Q: What does PBEsol give for TiCoAgCu (space group P4mm) (at 6 GPa)?
A: The density of states within about 0.2 eV of the Fermi energy is 0.891 states/eV per atom, the avg. Fermi velocity vF is 2.113 10⁵ m/s, the intraband plasma frequency ωp (isotropic average) is 3.685 eV, the Drude plasma frequency for light polarized in the basal plane is 4.147 eV, the Drude ħω_p (c-axis component) is 2.518 eV and the product of resistivity and electron mean free path, averaged over directions is 11.85 10⁻¹⁶ Ω m².